DFT results

According to r2SCAN+U, Fe17O18 [P-1] has a density of 5.67 g/cm³ and an energy above competing phases of 32 meV/atom. At the DFT-r2SCAN level, Hf44AgB90 [Cmmm, #65] shows a density of 11.10 g/cm³, an energy above competing phases of 21 meV/atom, a cohesive energy of 7.25 eV/atom and a states at Fermi level of 0.07 per eV per atom.